crystal & symmetry & theory & remark & result \\
\hline
hcp Ag & P6_3/mmc & LDA (VWN) & - & near-Fermi-level density of states (DOS, window half-width ≈ 0.2 eV) 0.286 states/eV per atom; average Fermi velocity 12.90 10⁵ m/s \\
ordered Zr0.4Ti0.6N & C2/m & rVV10 & - & near-Fermi-level density of states (DOS, window half-width ≈ 0.2 eV) 0.425 states/eV per atom \\
Ca2TiReO6 & Fm-3m & GGA-PBE & - & near-Fermi-level density of states (DOS, window half-width ≈ 0.2 eV) 0.411 states/eV per atom \\
PbGeO3 & Pm-3m & RPBE & doubtful & near-Fermi-level density of states (DOS, window half-width ≈ 0.2 eV) 0.020 states/eV per atom \\